Computed values

Crystal; System; Functional; Remark; Shortest bond from adsorbate W to surface Co [Å]
WCl5 on clean CoSi2(111) with a Si-Co-Si trilayer termination; molecular adsorption, coverage 0.91 nm⁻²; rev-vdW-DF2; at best metastable, as a reacted form is lower in r2SCAN+rVV10; 2.45